At the r2SCAN+rVV10 level, the reaction Zr(NMe2)4 → C8H23N4Zr* + H* (by C-H scission; Zr(NMe2)4 = tetrakis(dimethylamido)zirconium) at a full inhibitor layer of acetic acid (bound by AcOH → C2H3O2* + ½ H2; 7.4 per nm²), less one molecule per cell, on bare W(110) (1.48 nm² cell) (remark: an unconfirmed saddle) shows a Bader charge of the reacting C atom at the transition state of 0.56 e and a Bader charge of the reacting H atom at the transition state of -0.31 e.